Computed values

compound, system, theory, remark, result
dissociative step AlCl → Al + Cl with all species adsorbed on Al/Ru-terminated RuAl(110), -, rev-vdW-DF2, this method puts whole depositions too far uphill, reaction energy at infinite separation of the adsorbed species 0.32 eV
N₂H₄* dissociation to NH₂NH* and H* on the Ir(111) surface with 1.9 preadsorbed EtCp ligands per nm², periodic surface cell of 1.61 square nanometres, rev-vdW-DF2, not checked against measurements, reaction energy at infinite separation of the adsorbed species -0.08 eV
SiHCl₃(ad) → SiHCl₂(ad) + Cl(ad) on NiSi(111) (Ni/Si-terminated) with dmap precoverage 1.9 nm⁻², "1.54 nm² cell, dmap: 1-dimethylamino-2-propoxide", optB88-vdW//rev-vdW-DF2, not checked against measurements; the layer has a lower arrangement that the search missed, reaction energy at infinite separation of the adsorbed species -1.64 eV
the reaction HCOOH* → COOH* + H* on Rh(211) precovered with 1.7 (Cp) per nm², 1.78 nm² cell, RPBE//rev-vdW-DF2, not checked against measurements; the search may have missed a lower arrangement of the layer, reaction energy at infinite separation of the adsorbed species -0.78 eV
surface step AlH₃I* + ZrI₃* → ZrHI₃* + AlH₂I* at the Al-terminated (110) facet of D0_23-type ZrAl₃, -, r2SCAN+rVV10//rev-vdW-DF2, this method puts whole depositions too far uphill, reaction energy at infinite separation of the adsorbed species -0.74 eV
α-cristobalite SiO2(101) with 4.9 single silanols per nm², "reaction O-AlEt2* + H2O2 → O-AlEt(OOH)* + C2H6 (co-reactant's ligand exchange; following O-H* + AlEt3 → O-AlEt2* + C2H6; the grafted Al is bonded to one O and one OH of the surface), 1.63 nm² cell", HSE06-D3(BJ)//r2SCAN+rVV10 with a CCSD(T) cluster correction, not checked against measurements, E(separated products) − E(separated reactants) -1.44 eV; pre-desorption reaction energy E_rxn (vs. separated reactants) -1.29 eV
the reaction Ni(CH3CH(CH3)NCHCHNC(CH3)CH3)* → Ni* + CH3CH(CH3)NCHCHNC(CH3)CH3* on Al-terminated Ni2Al3(10-11), -, RPBE//rev-vdW-DF2, this method puts whole depositions too far uphill, reaction energy at infinite separation of the adsorbed species -0.54 eV
reaction AlH2(dmap)* → AlH2* + dmap* on Al/Cu-terminated θ-CuAl2(101), dmap: 1-dimethylamino-2-propoxide, rev-vdW-DF2, this method puts whole depositions too far uphill; a bond is so stretched that an adsorbate may be little more than its pieces, reaction energy at infinite separation of the adsorbed species 0.34 eV
the reaction SiFN(CH3)2* → N(CH3)2* + SiF* on Si-terminated HfSi(210) (axes b < c < a), -, rev-vdW-DF2, not checked against measurements, reaction energy at infinite separation of the adsorbed species 0.81 eV